compound  symmetry  functional  remark  net magnetic moment [μB/atom]
Mn3TiN3  Pm-3m  DFT (r2SCAN)  -  0.46
PbHgO₃  R3̄c  DFT (r2SCAN)  -  0.00
Co₂Rh₃Ge₃  Pbam  DFT (r2SCAN)  -  0.00
GdPaO4  R-3m  DFT (r2SCAN)  -  0.00
Ga2GeO5  Pnnm  r2SCAN+U  -  0.00
Ni₂Ga₂O₅  P222₁  r2SCAN+U  the magnetic order is undecided  0.06
BaSc₂Sn₃  P6/mmm  DFT (r2SCAN)  -  0.00
BiCdTe  R-3m  optB86b-vdW  -  0.00
Ta₄Co₈CuAl₃  Pm3̄m  DFT (r2SCAN)  -  0.00
In₃Te₄I  C2  r2SCAN+rVV10  -  0.00
HoTi₃Sn  Pmma  DFT (r2SCAN)  4f moments left out; the magnetic order is undecided  0.07
Ag₂Zn₃SiAs₄  Pmma  r2SCAN+rVV10  -  0.00
La₁₃CoPdBi₁₀Te₃  R3  DFT (r2SCAN)  the magnetic order is undecided  0.00
Ba₃Ni₂O₅  Cmce  r2SCAN+U  -  0.00
ClF₃  P2₁/c  DFT (r2SCAN)  -  0.00
Cu₂O₂(SeO₄)  P4₂/mcm  r2SCAN+rVV10  -  0.22